Calculated properties

formula  symmetry  theory  density of electronic states g(E) within roughly 0.4 eV on either side of the Fermi level [states/eV per atom]
Cu2TiTe3  P21/m  LDA  0.323